Simulation summary

Al2In5P4Sb3 in Cm, monoclinic, neutral In_Al center (next to 4 P), 42-atom cell, μ_i = μ_i(pure element); GAM (remark: doubtful: it includes the strain energy of another functional's geometry); E_form: -0.64 eV
AuBi6Pd in R-3, rhombohedral, neutral Bi_Au center, 32-atom cell, μ_i = μ_i(pure element); PBEsol (remark: doubtful); E_form: 0.75 eV
Cd5Mg2S8Zn in Cm, monoclinic, neutral Zn_Cd center (site 1 of 5), 32-atom cell, μ_i = μ_i(pure element); HSE06 (remark: doubtful: it includes the strain energy of another functional's geometry); E_form: -0.31 eV
FeCo3Ni3 in P63/m, neutral Ni-on-Co antisite, 28-atom cell, from the pure elements; HSE06 (remark: doubtful: it includes the strain energy of another functional's geometry); E_form: -0.26 eV